With HSE06 ΔSCF, we obtain for an N atom (bonded to 4 Ga at 1.94 to 2.05 Å; 2.0 Å from the defect's centre; 1.2 Å into the GaN from the interface at the Ga face (0001) of GaN) at a Ga dangling bond (backed by three N) (charge 0; spin moment 1 μB; 0.6 Å into the GaN from the interface at the Ga face (0001) of GaN) in a stack of SiO2 on polar GaN surfaces (remark: atoms' shifts narrowly missed their lab check; one small model of the interface; the mean of any spin-split line) a ΔE_B(N 1s) relative to the same atom in the defect-free system of -0.07 eV. With HISS, we obtain for oxygen interstitial defect in a-Ga-Zn-O, Ga/Zn = 5/1 (site that forms a peroxide in charge state 0, with O–Ga bond lengths of 2.06 and 2.07 Å for one O and 1.93 and 2.06 Å for the other, E_F at the CBM, referenced to ½O2) (remark: a learned potential made the glass; not checked against measurements, and a related check on crystals missed; one site in one model) a defect formation energy, q = 0 of 0.72 eV and a defect formation energy, q = -2 of -3.46 eV. Calculations on Ru_C in Ti2CN (I4_1/amd) (ordered phase of the alloy) with PBEsol on r2SCAN geometries (remark: not checked against measurements) yield a Ru impurity formation energy, referenced to bulk Ru and diamond of 6.52 eV. Calculations on an ordered monolayer of the thiol C12H26S (R-SH → RS* + ½ H2, R = dodecyl) on bare Cu(111) substrate (packing density 3.64 molecules/nm², 1 per supercell) with optB88-vdW on rev-vdW-DF2 geometries (remark: this kind of calculation missed its lab check; without the metal adatoms that real thiolates bind; such changes were mostly too negative; noisy by about 0.05 eV) yield a work function change upon coating of -0.90 eV.